carbon (C) [Fd$\bar{3}$m], Fe interstitial defect ($\mathrm{Fe_{i}}$), neutral defect with 2 unpaired electrons | HSE06 (remark: from a small supercell, whose images affect the defect strongly) | d$_{NN}$(Fe–C): 1.71 angstrom | Fe–C stretching force constant for the nearest C atom: 31.2 eV/Å² | Fe–C distance (2nd to 3rd nearest C atoms): 1.76 angstrom | Fe–C stretching force constant for the 2nd to 3rd nearest C atoms: 25.0 eV/Å² | distance between Fe and its 4th closest C neighbour: 1.81 angstrom | Fe–C stretching force constant for the 4th nearest C atom: 19.5 eV/Å²